Within LAK on r2SCAN geometries, a Ga atom (bonded to 4 O; to 5 O without the defect; 2.96 Å from the defect) at interstitial H (charge +1; as a hydroxyl; nearest metals Ga at 2.4 Å, Zn at 2.7 Å, Zn at 2.8 Å, Zn at 2.9 Å and Ga at 3.0 Å) in In-Ga-Zn oxide (amorphous, 3:1:1 metal atomic ratio) (remark: such values missed their lab check; a learned potential made the glass) is found to have a quadrupole coupling C_Q of ⁷¹Ga of 25.5 MHz.

An O atom (neighbours Zn at 1.89 Å (which has 3 O), In at 2.18 Å (5 O), In at 2.27 Å (5 O), In at 2.27 Å (5 O); 2.61 Å from the defect) at an O vacancy (charge +2; the missing O was bonded to 2 In and 2 Zn; nearest metals Zn at 2.3 Å, In at 2.6 Å, Zn at 2.8 Å, In at 2.8 Å and Ga at 3.1 Å) in In-Ga-Zn oxide (amorphous, 5:1:3 metal atomic ratio) was studied in HSE06 ΔSCF on r2SCAN geometries (remark: not checked against measurements; a learned potential made the glass; includes a lasting rearrangement of the glass; without the cell's charged background, about 0.2 eV higher per unit of positive charge), where its core-level O 1s binding-energy shift (relative to its element's mean in the defect-free film) equals 1.11 eV.

gaseous AlC9H19O2, the monomer of Al2(C5H9O2)2(Et)4 (C5H9O2 has SMILES [O-]CC1CCCO1) (from the crystal with space group P21/c, 4 formula units per primitive cell) was studied in rev-vdW-DF2, where its dipole moment equals 5.52 D.

The reaction O-H* + AlEt3 → O-AlEt2* + C2H6 (AlEt3 = triethylaluminium) at a full inhibitor layer of (dimethylamino)trimethylsilane (bound by SiMe3(NMe2) + H* → SiC3H9* + C2H7N; 2.8 per nm²), less one molecule per cell, on amorphous SiO2 with 4.1 OH per nm² (1.45 nm² cell, gas at 10 Pa) was studied in transition-state theory on ωB97M-V//r2SCAN+rVV10 (remark: not checked against measurements; one patch of a glass that a learned potential made; the slab has a lower form; with estimated vibrations), where its Arrhenius activation energy of the reaction from the adsorbed state (250 °C) equals 0.73 eV, its log10 of the rate constant of the reaction from the adsorbed state in s⁻¹ (250 °C) equals 6.0, its log10 of the reverse rate constant in s⁻¹ (250 °C) equals -12.3, its Arrhenius activation energy of desorption of the gaseous product (250 °C) equals 0.22 eV, its log10 of the rate constant of desorption of the gaseous product in s⁻¹ (250 °C) equals 12.4 and its log10 of the reaction probability per collision (250 °C) equals -2.9.

Within r2SCAN molecular dynamics, the recoil ejection of O from the surface of rearranged form of bare β-Ga2O3(010) (PKA: outermost O with 2 O–Ga bonds to the surface, E_PKA = 8.276 eV, direction: outward normal, cell: 1.37 nm², temperature: 0 K, one trajectory) is found to have a magnetic moment within the O's atomic spheres (at 5.54 fs) of 0.00 μB, a magnetic moment within the O's atomic spheres (at 11.92 fs) of 0.00 μB, a magnetic moment within the O's atomic spheres (at 19.72 fs) of 1.06 μB, a magnetic moment within the O's atomic spheres (at 28.7 fs) of 1.17 μB, a magnetic moment within the O's atomic spheres (at 40.56 fs) of 1.29 μB and a magnetic moment within the O's atomic spheres (at 53.91 fs) of 1.38 μB.

Within r2SCAN+rVV10, HfO2:Ti (Pca2₁, Ti on 6.25% of cation sites) ((001) film, in-plane biaxial strain -3%, a single quasi-random Hf30Ti2O64 configuration) (remark: not checked against measurements) is found to have a mean static permittivity (at fixed strain) of 20.4, a static permittivity normal to the film (at fixed strain) of 21.6, a mean optical permittivity of 4.90, a static permittivity along the long axis a (at fixed strain) of 18.2, a static permittivity along b (at fixed strain) of 21.3 and a static permittivity along the polar axis c (at fixed strain) of 21.6.

Within scalar-relativistic ωB97M-V, an isolated system of one neutral cobalt atom and one neutral indium atom (for the lowest-energy unrestricted determinant found) (remark: unlike r2SCAN's) is found to have a net number of unpaired spins (0.3 Å apart) of 2 and a net number of unpaired spins (1.2 Å apart) of 2.

an isolated K atom dissolved in sp²-bonded a-BN (charge q = +1, average of all cells) was studied in PBEsol on r2SCAN geometries (remark: not checked against measurements; the glass is a bond-switching model; the guest binds to a flaw of the glass in some cells; may be too low, as a lower state was found; a saddle is unconfirmed; a lower path may be missing), where its barrier to migrate 10 Å from its lowest site equals 2.97 eV.

Within LAK + Boltzmann transport with a constant mean free path, Pb4 Pt1 in #125 (r2SCAN-optimized geometry) (remark: not checked against measurements) is found to have a transverse orbital magnetoresistance Δρ/ρ (averaged over three axes, with field times mean free path at 100 T nm) of 5.2 %, a transverse orbital magnetoresistance Δρ/ρ (averaged over three axes, with field times mean free path at 1000 T nm) of 100 %, a longitudinal orbital magnetoresistance Δρ/ρ (averaged over three axes, with field times mean free path at 100 T nm) of 2.7 % and a longitudinal orbital magnetoresistance Δρ/ρ (averaged over three axes, with field times mean free path at 1000 T nm) of 32 %.

Within r2SCAN, a Zn atom (bonded to 4 O; to 5 O without the defect; 2.32 Å from the defect) at an O vacancy (charge +2; the missing O was bonded to 1 In and 3 Zn; nearest metals Zn at 2.0 Å, Zn at 2.0 Å, Zn at 2.3 Å, In at 2.4 Å and In at 3.3 Å) in In-Ga-Zn oxide (amorphous, 1:1:2 metal atomic ratio) (remark: not checked against measurements; a learned potential made the glass; includes a lasting rearrangement of the glass; without the cell's charged background, about 0.2 eV higher per unit of positive charge; with the core hole its sign may differ) is found to have an initial-state Zn 1s binding-energy shift (relative to its element's mean in the defect-free film) of 0.59 eV and an initial-state Zn 1s binding-energy shift (relative to the same atom without the defect) of 0.61 eV.

Within RPBE//PBE0-D3(BJ), the gas-phase reaction CH3C(CH2)NC(CH3)NCCH2 → CH3C(CH2)NCCH3 + CH2CN (remark: not checked against measurements) is found to have a reaction enthalpy at 298 K of 195.6 kJ/mol.

A Si atom (in H7NSi3; bonded to 2 H and N, and to 2 Ni and Al of the surface) of reacted trisilylamine (split into H7NSi3 (on Al and Ni) and 2 × H (on Ni)) on clean NiAl(110) (areal coverage of 1.08 per square nanometer) was studied in r2SCAN on r2SCAN+rVV10 geometries (remark: other products may be lower), where its Bader charge of Si (ground state) equals 1.81 e, its Bader charge of Si (with the core hole, counting its charge) equals 0.84 e and its adsorbate's gain of Bader electrons with the core hole (which overstates the charge transfer) equals 1.20.

Within HSE06 on r2SCAN geometries, an O atom (bonded to 3 In; 2.45 Å from the defect) at an O vacancy (charge 0; the missing O was bonded to 4 In; nearest metals In at 1.8 Å, In at 2.0 Å, In at 2.8 Å, In at 2.8 Å and In at 3.7 Å) in a-In-Zn-O (cation ratio In:Zn = 5:1) (remark: such values missed their lab check; a learned potential made the glass; the structure isn't a minimum in HSE06; it may ionize in a larger cell; includes a lasting rearrangement of the glass) is found to have a quadrupole coupling C_Q of ¹⁷O of 4.33 MHz.

Within HSE06, V_O near the interface of m-HfO2 (001) over amorphous SiO2 (5.9 Å into the monoclinic HfO2 from interface 1, total charge 0, reaction: among the atoms of the O vacancy + H2, a step that breaks Hf-H, Hf-H and Hf-H and forms Hf-H and Hf-H) (remark: one path at one site in one model; a more direct path may be much lower; not checked against measurements) is found to have a forward barrier of 0.25 eV and a reverse barrier of 0.14 eV.

Within PBEsol, the band of the symmetric C-H stretch of CH3 bonded to C (3 modes per cell) at the reacting site after the step N-H* + Hf(NEtMe)4 → N-Hf(NEtMe)3* + HNEtMe on β-Si3N4(0001) with 6.0 NH2 and 6.0 NH per nm² (1.5 nm² cell) (remark: such values missed their lab check in r2SCAN+rVV10; the product may have lower forms) is found to have a harmonic wavenumber (intensity-weighted mean) of 2940 cm-1.

Within CCSD(T)//ωB97X-D3(BJ), ion-pair production in the gas phase (e + ReCl2 → ReCl⁺ + Cl⁻ + e) (remark: not checked against measurements) is found to have a thermochemical threshold energy at 0 K of 8.82 eV.

gaseous AlMe2(hfac) (hfac: hexafluoroacetylacetonato) was studied in PBE0-D3(BJ), where its Al-C distance (centre to ligand) equals 1.945 Å, its Al-O distance (centre to ligand) equals 1.876 Å, its intrinsic atomic orbital charge on the central Al equals 1.24 e and its Bader charge on the central Al equals 2.41 e.

Within HSE06 ΔSCF on r2SCAN+rVV10 geometries, a Co atom (bonded to 7 C, and to Ga of the surface) of intact adsorbed CoCp(CO)2 on bare non-crystalline InGaZnO4 (areal coverage of 0.86 per square nanometer) (remark: its lab check passed, but had no case like this; one small patch, and a learned potential made the glass; its calibration, in a metal, may not carry over; a bond of the surface opens; less sure for a transition metal in a compound) is found to have a core-level Co 2p3/2 binding energy (from the vacuum level of the adsorbate-free surface, calibrated to one measured line) of 786.68 eV.

SiH3CH3* → CH3* + SiH3* on Si-terminated tetragonal WSi2(112) was studied in harmonic transition-state theory on r2SCAN+rVV10//rev-vdW-DF2 (remark: the same calculation in rev-vdW-DF2 missed its lab check on barriers), where its log10 of the forward rate constant in s⁻¹ (200 °C) equals -1.3, its log10 of the forward rate constant in s⁻¹ (300 °C) equals 0.9, its log10 of the forward rate constant in s⁻¹ (400 °C) equals 2.4, its log10 of the backward rate constant in s⁻¹ (300 °C, per site at unit coverages) equals -10.4 and its log10 of the reaction probability per collision from the gas (300 °C) equals -11.2.

Within B2GP-PLYP-D3(BJ)//ωB97X-D3(BJ), gaseous Ag(dmae) (name: (2-dimethylaminoethoxo)silver) (remark: not checked against measurements) is found to have a vertical ionization energy of 7.59 eV, an adiabatic ionization energy of 7.25 eV, a vertical electron affinity of 0.58 eV, an adiabatic electron affinity (the anion is rearranged) of 0.87 eV and an anion vertical detachment energy (the anion is rearranged) of 1.44 eV.

Within DD-RSH-CAM, an interstitial molybdenum atom (Mo_i) in hexagonal lanthanum oxide in #164 (remark: a lower state may be missing; less sure for a partly filled d or f shell; r2SCAN misplaces the host's 4f levels; the host's gap may be too wide; this method missed its lab check) is found to have a transition level above valence band (+4/+3) of 2.78 eV, a transition level below conduction band (+4/+3) of 3.50 eV, a transition level above valence band (+3/+1) of 3.86 eV, a transition level below conduction band (+3/+1) of 2.42 eV, a transition level above valence band (+1/0) of 4.93 eV and a transition level below conduction band (+1/0) of 1.36 eV.

Within a collision-limit estimate on CCSD(T)//PBE0-D3(BJ), the gas-phase reaction WMeCl5 → WCl5 + Me (remark: not checked against measurements; spin-orbit coupling is treated only roughly) is found to have a log10 of an upper bound on the high-pressure rate constant in s⁻¹ (200 °C) of 7.2, a log10 of an upper bound on the high-pressure rate constant in s⁻¹ (300 °C) of 9.1 and a log10 of an upper bound on the high-pressure rate constant in s⁻¹ (400 °C) of 10.3.

antipolar orthorhombic (Pbca) HfO2 with Sn on 6.25% of the cation sites and uncompensated vacancies on 1.56% of the O sites (stress-free, one quasi-random Hf30Sn2O63 cell) was studied in HSE06 on r2SCAN+rVV10 geometries (remark: not checked against measurements), where its calculated band gap (counting any defect levels) equals 3.65 eV.

wurtzite AlN with Mg on 8.33% of the cation sites and O on 8.33% of the anion sites (stress-free, one quasi-random Al44Mg4N44O4 cell) was studied in r2SCAN (remark: not checked against measurements), where its lattice constant a equals 3.123 Å and its lattice constant c equals 4.988 Å.